Calculated properties

compound	symmetry	theory	result
stannite copper zinc silicon selenide	-	the study of doping limits (r²SCAN+rVV10, against HSE06's band edges)	n-type doping limit below the conduction-band bottom 0.98 eV; p-type doping limit above the valence-band top 0.07 eV
Sn3Sr14As12	R3, rhombohedral	the study of doping limits (r²SCAN, against HSE06's band edges)	n-type doping limit below the conduction-band bottom 0.51 eV; p-type doping limit above the valence-band top -0.32 eV
ErInO3	P63cm	the study of doping limits (r²SCAN, against HSE06's band edges)	n-type doping limit below the conduction-band bottom -0.99 eV; p-type doping limit above the valence-band top 0.93 eV
zircon terbium vanadate	-	the study of doping limits (r²SCAN, against HSE06's band edges)	n-type doping limit below the conduction-band bottom -0.99 eV; p-type doping limit above the valence-band top 0.91 eV; lower doping limit -0.99 eV